Task: estimate the PET-MAD-S 1.6 (machine-learned potential) result for tetragonal Al2S2Te [I41md, No. 109].
Answer: lowest ω_opt(Γ) (< 0 if imaginary) 62.62 cm-1, Tr(κ_L)/3 at 300 K 5.978 W/m·K, lattice thermal conductivity perpendicular to the c axis at 300 K 5.763 W/m·K, lattice thermal conductivity in the c direction at 300 K 6.408 W/m·K and orientation-averaged phonon thermal conductivity at 300 K for isotopically pure material 6.115 W/m·K

Q: What does PET-MAD-S 1.6 (machine-learned potential) give for tetragonal Zn4CdSe5 [I-4m2, No. 119]?
A: The volume per atom is 24 A^3/atom.